crystal	case	method	remark	nuclear quadrupole coupling constant C_Q of ¹⁷O [MHz]	η (EFG)
a-InGaZnO4 (cooling rate 3 K/ps)	O atom (neighbours Ga at 1.86 Å (which has 5 O), In at 2.10 Å (5 O), In at 2.10 Å (5 O); 2.57 Å from the defect) at an O vacancy (charge 0; the missing O was bonded to 3 In and 1 Zn; nearest metals In at 1.4 Å, In at 2.0 Å, In at 2.7 Å, Zn at 2.7 Å and Ga at 3.1 Å)	HSE06 on r2SCAN geometries	such values missed their lab check; a learned potential made the glass; it may ionize in a larger cell	5.86	0.17